Simulation summary

Crystal & Symmetry & Method & ΔE_f [eV per atom] \\
\hline
cubic AgMo₃ & Pm-3m & PET-OMAD-S (machine-learned potential) & 0.4 \\